According to DFT (r2SCAN), Sc4AsSe3 (I4/mmm) has a reflectivity (450 nm) of 22 %, a reflectivity (550 nm) of 13 %, a reflectivity (633 nm) of 19 % and a reflectivity (650 nm) of 24 %.